Calculations on YNbO4 in P21 with DFT (PBEsol) yield a lattice constant a of 5.155 angstrom, a cell length b of 5.167 angstrom, a lattice constant c of 5.328 angstrom, a density of 5.809 g/cm³, an average nearest-neighbor distance of 2.007 angstrom and a cell angle beta (conventional cell) of 98.06 deg. Experimentally, YNbO4 (C2/c) has a density of 5.52 g/cm³. With DFT (PBE), we obtain for GaSc2SbSeTe5 in Pm, no. 6 a density of 5.275 g/cm³, an average nearest-neighbor distance of 2.814 angstrom, a lattice constant a of 7.290 angstrom, a cell length b of 4.049 angstrom, a lattice constant c of 10.85 angstrom and a cell angle beta (conventional cell) of 101.0 deg. With DFT (PBEsol), we obtain for WCrB8 in C2/m an average DOS within approximately ±0.4 eV of the Fermi level of 0.132 states/eV per atom. With DFT (PBE), we obtain for a neutral O interstitial in ScTaInC in P-6m2 (32-atom cell, from the pure elements) (remark: doubtful: it includes the strain energy of another functional's geometry) a formation energy E_f of -3.33 eV. With r2SCAN meta-GGA, we obtain for a neutral Se vacancy in a sheet of ordered GaSe0.5S0.5 (36-atom cell) (remark: doubtful) an electron affinity χ of 4.49 eV. With DFT (PBEsol), we obtain for the (100) surface of In3N2As in Imm2 (3.7 Å film) an electron affinity χ of 3.84 eV. Calculations on the (001) surface of MnGe in P213 (4.7 Å film) with DFT-LDA yield an average DOS within approximately ±0.2 eV of the Fermi level of 0.758 states/eV per atom, a spin polarization near EF of -21.84 % and a highest spin magnetic moment among all atomic sites of 2.646 Bohr magnetons. Calculations on a Pt dopant on a Ni site in MoNiP in P-62m, no. 189 (1 in 9) with PET-OMat-S (machine-learned potential) yield a substitution energy E_sub of 0.78 eV. Calculations on Sb substituting for S (site 3 of 5) in Sn3S5Se in P3m1 (20% Sb) with PBE+D3(BJ) yield a lattice constant a of 3.683 angstrom, a lattice constant c of 18.34 angstrom, a doped-site bond distance d_avg, averaged over the 3 nearest neighbours of 3.068 angstrom and a volume change per atom of 4.016 %. Calculations on NbSeTe in P63mc, no. 186 with PBE+rVV10L yield an average DOS within approximately ±0.2 eV of the Fermi level of 1.001 states/eV per atom. Calculations on an atomically thin sheet of TiSeTe in P3m1, no. 156 (2 layers) with PBE+D3(BJ) (remark: doubtful) yield a workfunction of 4.76 eV. With RPBE+D3, we obtain for MgSi in P-1 an average DOS within approximately ±0.4 eV of the Fermi level of 0.287 states/eV per atom. Calculations on HfTaW2O8 in P-1, no. 2 with LAK yield an average DOS within approximately ±0.4 eV of the Fermi level of 0.396 states/eV per atom. With r2SCAN+D3(BJ), we obtain for a sheet of In6Se5S in Cm (1 layer) an electron affinity χ of 4.20 eV. With DFT-LDA, we obtain for the (11-20) surface plane of PbGe2C in P-6m2, no. 187 (5.9 Å film) a workfunction of 4.25 eV. With DFT (PBE), we obtain for ordered Al3Si0.5Ge0.5 in P-6m2, no. 187 a calculated band gap Eg of 0.00 eV.